[DFT-HSE06] rhombohedral BiMn₂ScO₆ [R3, rhombohedral]: magnitude of the largest Mn magnetic moment within atomic spheres = 4.07 Bohr magnetons
[DFT-HSE06] monoclinic RbNaFeCl₄ [P2₁, monoclinic]: magnitude of the largest Fe magnetic moment within atomic spheres = 3.49 Bohr magnetons
[DFT-HSE06] rhombohedral Fe₂(SeO₄)₃ [R3̄, rhombohedral]: magnitude of the largest Fe magnetic moment within atomic spheres = 4.09 Bohr magnetons
[DFT-HSE06] monoclinic CaLaFe₂O₆ [P2₁/m, monoclinic]: magnitude of the largest Fe magnetic moment within atomic spheres = 3.95 Bohr magnetons